Simulation summary

LDA predicts that polar orthorhombic (Pca21) HfO2 with Y on 6.25% of the cation sites and Nb on 6.25% of the cation sites ((001) film at 0% biaxial strain, one quasi-random Hf28Y2Nb2O64 cell, single domain, axis 1 the long one and 3 along the polarization as counted from fluorite) (remark: not checked against measurements) has a piezoelectric modulus e33 of -1.51 C/m², a piezoelectric modulus e31 of -1.34 C/m², a piezoelectric modulus e32 of -1.39 C/m², a piezoelectric modulus e15 of -0.16 C/m² and a piezoelectric modulus e24 of 0.76 C/m².
PBEsol with a finer k-mesh on r²SCAN+rVV10 geometries predicts that a short-circuited RuAl(110)/HfO₂(001)/RuAl(110) capacitor with a ferroelectric Pca2_1 film (monodomain ferroelectric 8 cation layers thick, CsCl-phase RuAl strained to be commensurate with it, sharp interfaces, zero of polarization at cubic fluorite) (remark: the same calculation in HSE06 missed its lab check) has a conduction-band offset from the electrode Fermi level (P away from the interface) of 1.62 eV, an electron Schottky barrier height with polarization pointing toward the interface of 2.03 eV, a p-type Schottky barrier with polarisation pointing away from the interface of 2.80 eV and a hole Schottky barrier height with polarization pointing toward the interface of 2.39 eV.